Computed values

Formula, System, Functional, Remark, Base-10 logarithm of the diffusivity in m²/s at 25 °C, Base-10 logarithm of the diffusivity in m²/s at 100 °C, Base-10 logarithm of the diffusivity in m²/s at 400 °C
additional C atom in a-Ti35Si22N43, "without quantum tunnelling, averaged across cells", RPBE + harmonic transition-state theory on rescaled r2SCAN geometries and vibrations, "not checked against measurements; a most stable site has a host atom moved to another place, and a lower one may have been missed; a site's energy may be too low, if the glass itself settled; a cell of the glass isn't fully settled; the settled glass's own saddles weren't calculated, which makes the barrier unsure; for H in metallic glasses such barriers are mostly above the measured ones; a learned potential made the glass; may be off by several orders of magnitude", -48.0, -39.7, -24.9